formula & symmetry & system & theory & remark & result \\
\hline
CdZnO2 & Pmn21 & (100) surface, 5.1 Å film & DFT (PBEsol) & - & electron affinity 4.78 eV \\
GaSBr & Pmmn & free-standing 2D crystal, 1L & PBE+D3(BJ)+SOC & - & calculated E_gap 1.46 eV \\
alpha-Cr2O3 & - & neutral H in an interstitial position, 40-site supercell & DFT (PBEsol) & - & net magnetic moment of the simulation cell (spin only) 1 Bohr magnetons; largest single-site spin moment (m_max) 2.418 Bohr magnetons \\
In3Sb3SeS8 & Cm & - & PBE+D3(BJ) & doubtful & direction-averaged hole mass m_h (harmonic mean) 0.851 m₀ \\